Computed values

Q: What does BEEF-vdW on rev-vdW-DF2 geometries give for an ordered monolayer of the silanetriol C6H3F5O3Si (O-H* + R-Si(OH)3 → O-Si(OH)2R* + H2O, R = pentafluorophenyl) on 4H-polytype SiC(0001) with every topmost Si atom bearing one OH (4.07 molecules/nm², 2 per cell) (remark: not checked against measurements; on the hexagonally stacked one of this polytype's two terraces; the silanes aren't cross-linked)?
A: The reaction energy per molecule relative to the uncoated surface and gas-phase molecules (negative = favorable) is 0.66 eV.

Q: What does rev-vdW-DF2 give for an ordered monolayer of the sulfonic acid C4H10O3S (R-SO3H → RSO3* + H*, R = butyl, H* on a surface anion) on bare tetragonal SrTiO3(001), TiO2-ended (3.3 molecules/nm², 1 per cell) (remark: not checked against measurements)?
A: The reaction energy per molecule relative to the uncoated surface and gas-phase molecules (negative = favorable) is -2.99 eV and the reaction energy per unit area relative to the uncoated surface and gas-phase molecules (negative = favorable) is -9.9 eV/nm².

Task: estimate the rev-vdW-DF2 result for an ordered monolayer of the carboxylic acid C7H5F9O2 (R-COOH → RCOO* + H*, R = 1H,1H,2H,2H-perfluorohexyl, H* on a surface anion) on rutile TiO2, clean (110) surface (2.09 molecules/nm², 2 per cell) (remark: not checked against measurements; sensitive to the slab's thickness).
Answer: reaction energy per molecule relative to the uncoated surface and gas-phase molecules (negative = favorable) -2.27 eV and reaction energy per unit area relative to the uncoated surface and gas-phase molecules (negative = favorable) -4.7 eV/nm²

Q: What does BEEF-vdW on rev-vdW-DF2 geometries give for an ordered monolayer of the amine C12H27N (R-NH2 → RNH2*, R = dodecyl) on pristine RuAl(110) (3.99 molecules/nm², 1 per cell) (remark: not checked against measurements; r2SCAN+rVV10's magnetism here may be an artefact)?
A: The reaction energy per molecule relative to the uncoated surface and gas-phase molecules (negative = favorable) is -1.33 eV and the φ (uncoated substrate) is 4.91 eV.

Task: estimate the r2SCAN+rVV10 on rev-vdW-DF2 geometries result for an ordered monolayer of the carboxylic acid C12H24O2 (R-COOH → RCOO* + ½ H2, R = undecyl) on clean Pt(111) (5 molecules/nm², 1 per cell) (remark: not checked against measurements).
Answer: reaction energy per molecule relative to the uncoated surface and gas-phase molecules (negative = favorable) -1.25 eV and φ (uncoated substrate) 5.84 eV

Q: What does optB88-vdW on rev-vdW-DF2 geometries give for an ordered monolayer of the carboxylic acid C8H8O2 (R-COOH → RCOO* + ½ H2, R = benzyl) on pristine TiN(100) (4.48 molecules/nm², 2 per cell) (remark: not checked against measurements)?
A: The reaction energy per molecule relative to the uncoated surface and gas-phase molecules (negative = favorable) is -2.99 eV.

Task: estimate the rev-vdW-DF2 result for an ordered monolayer of the carboxylic acid C12H24O3 (R-COOH → RCOO* + ½ H2, R = 11-hydroxyundecyl) on clean Ta(110) (5.21 molecules/nm², 2 per cell) (remark: not checked against measurements; a carboxylate has bent over, and binds through its carbon too).
Answer: reaction energy per molecule relative to the uncoated surface and gas-phase molecules (negative = favorable) -4.11 eV and reaction energy per unit area relative to the uncoated surface and gas-phase molecules (negative = favorable) -21.4 eV/nm²

Q: What does optB88-vdW on rev-vdW-DF2 geometries give for an ordered monolayer of the carboxylic acid C13H26O2 (R-COOH → RCOO* + H*, R = dodecyl, H* on a surface anion) on bare wurtzite ZnO(10-10) (3.98 molecules per nm², 2 per cell) (remark: not checked against measurements)?
A: The reaction energy per molecule relative to the uncoated surface and gas-phase molecules (negative = favorable) is -3.49 eV.

Q: What does optB88-vdW on rev-vdW-DF2 geometries give for an ordered monolayer of the carboxylic acid C13H26O2 (R-COOH → RCOO* + ½ H2, R = dodecyl) on bare WC(0001), ending in W (3.9 molecules/nm², 2 per cell) (remark: not checked against measurements; a carboxylate has bent over, and binds through its carbon too)?
A: The reaction energy per molecule relative to the uncoated surface and gas-phase molecules (negative = favorable) is -3.30 eV.

Task: estimate the optB88-vdW on rev-vdW-DF2 geometries result for an ordered monolayer of the alkyne C8H6 (R-C≡CH → RCC* + ½ H2, R = phenyl) on pristine NiAl(110) (4.33 molecules/nm², 2 per cell) (remark: not checked against measurements).
Answer: reaction energy per molecule relative to the uncoated surface and gas-phase molecules (negative = favorable) -1.48 eV

Task: estimate the optB88-vdW on rev-vdW-DF2 geometries result for an ordered monolayer of the thiol C4H10S (R-SH → RS* + ½ H2, R = butyl) on bare CoSi2(111), ending in a Si-Co-Si trilayer (5.47 molecules/nm², 2 per cell) (remark: not checked against measurements).
Answer: reaction energy per molecule relative to the uncoated surface and gas-phase molecules (negative = favorable) -1.19 eV

Task: estimate the r2SCAN+rVV10 on rev-vdW-DF2 geometries result for an ordered monolayer of the alcohol C10H5F17O (R-OH → RO* + H*, R = 1H,1H,2H,2H-perfluorodecyl, H* on a surface anion) on pristine MgO(100) (2.84 molecules/nm², 1 per cell) (remark: not checked against measurements; protons moved, so the layer isn't quite the equation's product).
Answer: reaction energy per molecule relative to the uncoated surface and gas-phase molecules (negative = favorable) -1.54 eV

Task: estimate the optB88-vdW on rev-vdW-DF2 geometries result for an ordered monolayer of the thiol C2H6S (R-SH → RS* + H*, R = ethyl, H* on a surface anion) on pristine GaN(10-10) (4.06 molecules/nm², 2 per cell) (remark: not checked against measurements).
Answer: reaction energy per molecule relative to the uncoated surface and gas-phase molecules (negative = favorable) -2.94 eV

Q: What does BEEF-vdW on rev-vdW-DF2 geometries give for an ordered monolayer of the phosphonic acid C18H39O3P (R-PO(OH)2 → RPO3H* + H*, R = octadecyl, H* on a surface anion) on bare β-Ga2O3(010) (4.37 molecules per nm², 3 per cell) (remark: not checked against measurements; the uncoated surface has a lower, rebuilt form; protons moved, so the layer isn't quite the equation's product)?
A: The reaction energy per molecule relative to the uncoated surface and gas-phase molecules (negative = favorable) is -3.90 eV.

Task: estimate the r2SCAN+rVV10 on rev-vdW-DF2 geometries result for an ordered monolayer of C6H6O (R-OH → RO* + H*, R = phenyl, H* on a surface anion) on bare AlN(10-10) (2.59 molecules per nm², 2 per cell) (remark: not checked against measurements).
Answer: reaction energy per molecule relative to the uncoated surface and gas-phase molecules (negative = favorable) -4.16 eV

Q: What does optB88-vdW on rev-vdW-DF2 geometries give for an ordered monolayer of the carboxylic acid C19H38O2 (R-COOH → RCOO* + ½ H2, R = octadecyl) on pristine ZrN(100) (3.82 molecules/nm², 2 per cell) (remark: not checked against measurements)?
A: The reaction energy per molecule relative to the uncoated surface and gas-phase molecules (negative = favorable) is -5.19 eV.